DFT results

* rock-salt HfN, compare: structure: LDA against the same structure relaxed again LDA energy relative to the lower-energy structure reported for its trial 16 meV atom⁻¹
* NiSc₂ (space group Fd3̄m, cubic), compare: structure: LDA against the same structure LDA energy relative to the lower-energy structure reported for its trial 17 meV atom⁻¹
* Ga₂NiY (space group Cmcm, orthorhombic), compare: structure: LDA against the same structure relaxed again LDA energy relative to the lower-energy structure reported for its trial -9 meV atom⁻¹
* NiAs-type BaO (space group P63/mmc), compare: structure: LDA against the same structure relaxed again LDA energy relative to the lower-energy structure reported for its trial -9 meV atom⁻¹
* pyrite-type RhTe₂, compare: structure: LDA against the same structure relaxed again LDA energy relative to the lower-energy structure reported for its trial 6 meV atom⁻¹
* AsRhTi (space group Pnma, orthorhombic), compare: structure: LDA against the same structure relaxed again LDA energy relative to the lower-energy structure reported for its trial -28 meV atom⁻¹
* LaRuSi₂ (space group Cmcm, orthorhombic), compare: structure: LDA against the same structure relaxed again LDA energy relative to the lower-energy structure reported for its trial 11 meV atom⁻¹
* Nb₂O₅ (space group C2/m, monoclinic), compare: structure: LDA against the same structure relaxed again LDA energy relative to the lower-energy structure reported for its trial 47 meV atom⁻¹